Simulation summary

Cleavage along the (001) plane of ZrSi2 (zirconium disilicide) (Cmcm, orthorhombic) (C49 structure, axes c < a < b, cut between atomic planes 1.83 Å apart, with Zr and Si outermost on both sides) was studied in r²SCAN+rVV10 on r²SCAN geometries (remark: not checked against measurements), where its relaxed W_sep (1×1 cell, total for the two surfaces) equals 3.48 J/m², its ideal work of separation W_sep to create two unrelaxed surfaces equals 3.88 J/m² and its rigid-block cohesive strength estimated at the separation of maximum traction in r2SCAN equals 31.0 GPa.
Within PBEsol on rescaled r²SCAN geometries, cleavage along the (100) plane of FeAl (iron monoaluminide) (Pm-3m, cubic) (cut between atomic planes 1.42 Å apart, with Fe outermost on one side and Al on the other, reconstructed in a cell of 5.68 × 5.68 Å) (remark: not checked against measurements) is found to have a Griffith work of fracture after relaxation (both fracture surfaces together, lowest-energy structure identified by r2SCAN) of 5.75 J/m².
Within RPBE on rescaled r²SCAN geometries, cleavage along the (110) plane of CoAl (cobalt aluminide) (Pm-3m, cubic) (cut between atomic planes 1.99 Å apart, with Co and Al outermost on both sides) (remark: not checked against measurements) is found to have a relaxed W_sep (1×1 cell, total for the two surfaces) of 3.92 J/m².
Cleavage along the (100) plane of BeSe (beryllium selenide) (F-43m, cubic) (with a stepped cut in a cell of 5.17 × 5.17 Å) was studied in r²SCAN+rVV10 on r²SCAN geometries (remark: not checked against measurements; may depend on the slab's thickness), where its Griffith work of fracture after relaxation (both fracture surfaces together, lowest-energy structure identified by r2SCAN) equals 2.17 J/m².
Within r2SCAN, (111) cleavage through a layer of substitutional Sc on Rh sites in Rh (metallic rhodium) (Fm-3m, cubic) (4.0 Sc per nm² or 1 per 4 primitive cells of the plane, neutral cell, cut between atomic planes 2.19 Å apart) (remark: not checked against measurements; r2SCAN probably overstates the clean faces' magnetism) is found to have a relaxed work of separation W_sep (both surfaces combined) of 4.39 J/m².
Within PBEsol on rescaled r²SCAN geometries, cleavage along the (110) plane of Ru-Ti compound RuTi (Pm-3m, cubic) (cut between atomic planes 2.17 Å apart, with Ru and Ti outermost on both sides) (remark: not checked against measurements) is found to have a relaxed W_sep (1×1 cell, total for the two surfaces) of 5.71 J/m², an ideal work of separation W_sep to create two unrelaxed surfaces of 5.98 J/m² and a rigid-block cohesive strength estimated at the separation of maximum traction in r2SCAN of 36.8 GPa.
Within optB88-vdW on rescaled r²SCAN+rVV10 geometries, cleavage along the (0001) plane of MoSe2 (molybdenum diselenide) (P63/mmc, hexagonal) (2H polytype, cut between atomic planes 3.24 Å apart, with Se outermost on both sides) (remark: not checked against measurements) is found to have a relaxed W_sep (1×1 cell, total for the two surfaces) of 0.367 J/m², an ideal work of separation W_sep to create two unrelaxed surfaces of 0.367 J/m² and a maximum of the rigid traction-separation curve, estimated at the opening of the r2SCAN+rVV10 maximum of 1.56 GPa.
Cleavage through a sheet of Al on Cu sites in the (111) plane of Cu (Fm-3m) (9.04 Al per nm² or 1 per 2 primitive cells of the plane, neutral cell, cut between atomic planes 2.06 Å apart) was studied in r2SCAN (remark: not checked against measurements), where its relaxed work of separation W_sep (both surfaces combined) equals 2.73 J/m².
Within RPBE on rescaled r²SCAN geometries, cleavage along the (001) plane of NiAl3 (nickel trialuminide) (Pnma, orthorhombic) (cementite-type structure, axes c < a < b, cut between atomic planes 1.10 Å apart, with Al outermost on both sides) (remark: not checked against measurements) is found to have a relaxed W_sep (1×1 cell, total for the two surfaces) of 2.43 J/m², an ideal work of separation W_sep to create two unrelaxed surfaces of 2.64 J/m² and a rigid-block cohesive strength estimated at the separation of maximum traction in r2SCAN of 17.9 GPa.
Cleavage along the (10-14) plane of SiC (silicon carbide) (P63mc, hexagonal) (4H polytype, cut between atomic planes 0.16 Å apart, with Si outermost on one side and C on the other) was studied in r2SCAN (remark: not checked against measurements; may depend on the slab's thickness), where its relaxed W_sep (1×1 cell, total for the two surfaces) equals 6.73 J/m², its ideal work of separation W_sep to create two unrelaxed surfaces equals 9.41 J/m² and its unrelaxed work of separation per bond broken equals 3.31 eV.
Cleavage along the (01-12) plane of Co (cobalt) (P63/mmc, hexagonal) (cut between atomic planes 0.97 Å apart) was studied in RPBE on rescaled PBEsol geometries (remark: not checked against measurements), where its relaxed W_sep (1×1 cell, total for the two surfaces) equals 4.53 J/m², its ideal work of separation W_sep to create two unrelaxed surfaces equals 4.65 J/m² and its rigid-block cohesive strength estimated at the separation of maximum traction in PBEsol equals 29.3 GPa.
Cleavage along the (0001) plane of Ga2O3 (gallia) (R-3c, rhombohedral) (corundum-type structure, cut between atomic planes 0.60 Å apart, with Ga outermost on both sides) was studied in PBEsol on rescaled r²SCAN geometries (remark: not checked against measurements), where its relaxed W_sep (1×1 cell, total for the two surfaces) equals 2.21 J/m², its ideal work of separation W_sep to create two unrelaxed surfaces equals 4.97 J/m² and its rigid-block cohesive strength estimated at the separation of maximum traction in r2SCAN equals 36.0 GPa.
Cleavage along the (101) plane of IrSi (iridium monosilicide) (Pnma, orthorhombic) (MnP-type structure, axes b < a < c, cut between atomic planes 0.98 Å apart, with Si outermost on both sides) was studied in r²SCAN+rVV10 on r²SCAN geometries (remark: not checked against measurements), where its relaxed W_sep (1×1 cell, total for the two surfaces) equals 4.60 J/m², its ideal work of separation W_sep to create two unrelaxed surfaces equals 5.37 J/m² and its rigid-block cohesive strength estimated at the separation of maximum traction in r2SCAN equals 37.9 GPa.
Cleavage along the (10-11) plane of Hf (hafnium) (P63/mmc, hexagonal) (cut between atomic planes 2.02 Å apart) was studied in r²SCAN+rVV10 on r²SCAN geometries (remark: not checked against measurements; r2SCAN probably overstates the clean faces' magnetism), where its relaxed W_sep (1×1 cell, total for the two surfaces) equals 4.36 J/m², its ideal work of separation W_sep to create two unrelaxed surfaces equals 4.48 J/m² and its rigid-block cohesive strength estimated at the separation of maximum traction in r2SCAN equals 19.3 GPa.
(111) cleavage through a layer of substitutional Nb on Ir sites in Ir (iridium) (Fm-3m, cubic) (3.91 Nb per nm² or 1 per 4 primitive cells of the plane, neutral cell, cut between atomic planes 2.22 Å apart) was studied in PBEsol on rescaled r²SCAN geometries (remark: not checked against measurements), where its relaxed work of separation W_sep (both surfaces combined) equals 5.47 J/m².
Within PBEsol on rescaled r²SCAN geometries, cleavage on the (111) plane of TaC (Fm-3m) (cut between atomic planes 1.29 Å apart, with C outermost on one side and Ta on the other) (remark: not checked against measurements; may be of another magnetic state; may depend on the slab's thickness) is found to have a relaxed W_sep (1×1 cell, total for the two surfaces) of 9.13 J/m².
Within r2SCAN, cleavage along the (101) plane of CuAl2 (copper dialuminide) (I4/mcm, tetragonal) (C16 structure, cut between atomic planes 1.20 Å apart, with Al outermost on both sides) (remark: not checked against measurements) is found to have a relaxed W_sep (1×1 cell, total for the two surfaces) of 2.45 J/m², an ideal work of separation W_sep to create two unrelaxed surfaces of 2.58 J/m², a maximum traction under rigid separation of 17.0 GPa, a critical opening δc at peak cohesive stress of 0.55 Å and an unrelaxed work of separation per bond broken of 0.31 eV.
Within PBEsol on rescaled r²SCAN geometries, cleavage along the (01-12) plane of TiSi2 (titanium disilicide) (P6222, hexagonal) (C40 structure, cut between atomic planes 0.44 Å apart, with 1 Si per cell outermost on one side and 2 Si per cell on the other) (remark: not checked against measurements; may be of another magnetic state) is found to have a relaxed W_sep (1×1 cell, total for the two surfaces) of 4.52 J/m², an ideal work of separation W_sep to create two unrelaxed surfaces of 4.97 J/m² and a rigid-block cohesive strength estimated at the separation of maximum traction in r2SCAN of 32.3 GPa.
Cleavage along the (210) plane of NiAl (nickel monoaluminide) (Pm-3m, cubic) (cut between atomic planes 0.64 Å apart, with Ni outermost on one side and Al on the other) was studied in r²SCAN+rVV10 on r²SCAN geometries (remark: not checked against measurements; r2SCAN probably overstates the clean faces' magnetism), where its relaxed W_sep (1×1 cell, total for the two surfaces) equals 4.99 J/m², its ideal work of separation W_sep to create two unrelaxed surfaces equals 5.22 J/m² and its rigid-block cohesive strength estimated at the separation of maximum traction in r2SCAN equals 28.9 GPa.
Cleavage along the (100) plane of Ni3Si (trinickel silicide) (Pm-3m, cubic) (L12 structure, cut between atomic planes 1.73 Å apart, with Ni and Si outermost on one side and Ni on the other) was studied in r2SCAN (remark: not checked against measurements; r2SCAN probably overstates the clean faces' magnetism), where its relaxed W_sep (1×1 cell, total for the two surfaces) equals 5.33 J/m², its ideal work of separation W_sep to create two unrelaxed surfaces equals 5.54 J/m², its maximum traction under rigid separation equals 38.9 GPa, its critical opening δc at peak cohesive stress equals 0.51 Å and its unrelaxed work of separation per bond broken equals 0.52 eV.
Within r²SCAN+rVV10 on r²SCAN geometries, cleavage along the (311) plane of Pt (platinum) (Fm-3m, cubic) (with a stepped cut in a cell of 2.79 × 9.24 Å) (remark: not checked against measurements) is found to have a Griffith work of fracture after relaxation (both fracture surfaces together, lowest-energy structure identified by r2SCAN) of 4.74 J/m².
Cleavage along the (0001) plane of ZnS (zinc(II) sulfide) (P63mc, hexagonal) (wurtzite structure, with a stepped cut in a cell of 7.62 × 7.62 Å at 60°) was studied in HSE06 on r²SCAN geometries (remark: not checked against measurements; may depend on the slab's thickness), where its Griffith work of fracture after relaxation (both fracture surfaces together, lowest-energy structure identified by r2SCAN) equals 1.392 J/m².
Within PBEsol on rescaled r²SCAN geometries, cleavage on the (211) plane of NaCl (Fm-3m) (cut between atomic planes 1.14 Å apart, with Na and Cl outermost on both sides) (remark: not checked against measurements; may depend on the slab's thickness) is found to have a relaxed W_sep (1×1 cell, total for the two surfaces) of 0.935 J/m².
Cleavage along the (10-11) plane of LiTaO3 (lithium tantalate) (R3c, rhombohedral) (LiNbO3-type structure, with a stepped cut in a cell of 5.47 × 9.09 Å at 86°) was studied in r2SCAN (remark: not checked against measurements; may depend on the slab's thickness; the slab may have begun to change phase, so it may depend on the thickness), where its Griffith work of fracture after relaxation (both fracture surfaces together, lowest-energy structure identified by r2SCAN) equals 2.86 J/m².
(100) cleavage through a layer of substitutional La on Mo sites in Mo (molybdenum) (Im-3m, cubic) (2.52 La per nm² or 1 per 4 primitive cells of the plane, neutral cell, cut between atomic planes 1.58 Å apart) was studied in r2SCAN (remark: not checked against measurements; r2SCAN probably overstates the clean faces' magnetism), where its relaxed work of separation W_sep (both surfaces combined) equals 4.69 J/m².